LAK on r2SCAN geometries predicts that a Ga atom (with a share of the trapped electrons; neighbours O at 1.90, 1.91 and 1.95 Å; nearest metal In at 2.73 Å; 2.55 Å from the defect) at an O vacancy holding one H (charge -1; as H on metal; the missing O was bonded to 3 Ga; nearest metals Ga at 1.9 Å, Ga at 2.4 Å, Ga at 2.5 Å, Ga at 2.7 Å and Zn at 3.4 Å) in a-InGaZnO₄ cooled at a rate of 3 × 10¹² K/s (remark: such values missed their lab check; a learned potential made the glass; it may ionize in a larger cell; metals trap two of the electrons, and in HSE06 such forms are almost never as stable as charge +1; the sign means little, as η is near 1) has a quadrupole coupling C_Q of ⁷¹Ga of -16.0 MHz and a field-gradient asymmetry η of 0.99.
DD-r2SCAN predicts that As_{O} in β-gallium sesquioxide (3-fold Ga-coordinated O site, mean distance 1.87 Å, total magnetic moment 0 μB for q = +1 and 1 μB for q = 0, metastable configuration for q = 0) (remark: one charge is never the lowest (negative U)) has a mass-weighted displacement ΔQ between the charge states (+1/0) of 3.55 amu^½ Å and a largest displacement of an atom between the charge states (+1/0) of 0.47 Å.
PBEsol gives sulfur at the coincidence-lattice interface of molybdenum (110) with the aluminum-terminated (0001) face of α-phase Al₂O₃ (one solute per 0.77 nm² of interface, lattice-matched at 11:4 surface cells with a 7.1° twist, mismatch strain of 2.4% and -3.9% taken up by Al₂O₃) (remark: not checked against measurements; an idealized interface, with no sites tried inside the Al2O3; the cell's two interfaces act on each other across the thin layer) a segregation energy from a substitutional site in bulk Mo (negative if bound) (most stable site) of -2.40 eV.
LDA predicts that anatase-type TiO₂ doped with 1 Ti-site Y and 1 O-site Cl per 16 formula units (lowest-energy configuration found, zero stress, space group Pm) (remark: not checked against measurements; its symmetry isn't settled; one mode may be slightly unstable) has a calculated band gap of 2.17 eV.